Computed values

crystal & space group & case & theory & remark & Fermi contact hyperfine coupling of ⁴⁵Sc [MHz] & axial ⁴⁵Sc HFC parameter b (A$_∥$ = A$_{iso}$ + 2b) [MHz] \\
\hline
monoclinic HfO$_2$ & P2$_1$/c & Sc–Sc defect pair (ScHf–ScHf), charge -1, spin 1/2, about C1 symmetry, nucleus: Sc with 7 O at 2.06 to 2.26 Å, part of the defect, 2.14 Å from the atom with the most spin & PBEsol on HSE06 geometries & transition-metal guests' couplings missed their lab check; this charge is never the stable one & -9.94 & 0.28 \\
4H-SiC & - & F–Sc defect pair (FC–ScSi), 4H polytype, charge -1, spin 1/2, on the hexagonal site of Si and the quasi-cubic site of C, about Cs symmetry, nucleus: Sc with 1 F at 2.02 Å and 3 C at 2.13 to 2.17 Å, part of the defect and with the most spin & PBEsol on HSE06 geometries & transition-metal guests' couplings missed their lab check & 8.83 & 23.0 \\
HfZrO$_4$ & Pc & F–Sc defect pair (FO–ScHf), polar orthorhombic phase, Hf and Zr in alternate (001) planes, charge -1, spin 1/2, on the O site with 2 Hf and 1 Zr at a mean 2.11 Å, about C1 symmetry, nucleus: Sc with 6 O at 2.11 to 2.34 Å and 1 F at 2.13 Å, part of the defect, 3.97 Å from the atom with the most spin & DD-PBE0 on HSE06 geometries & transition-metal guests' couplings missed their lab check & 0.61 & 0.27 \\
wurtzite AlN & P63mc & Li on Al's site next to Sc on Al's site, charge -1, spin 1/2, about Cs symmetry, nucleus: Sc with 5 N at 2.03 to 2.78 Å, part of the defect, 2.05 Å from the atom with the most spin & DD-PBE0 on HSE06 geometries & transition-metal guests' couplings missed their lab check & -19.0 & 4.56 \\
rock salt MgO & - & Al–Sc defect pair (AlMg–ScMg), charge +1, spin 1/2, about C2v symmetry, nucleus: Sc with 6 O at 2.13 to 2.20 Å, part of the defect and with the most spin & DD-PBE0 on HSE06 geometries & transition-metal guests' couplings missed their lab check; the orbital term is left out, and may be large & -82.1 & -37.6 \\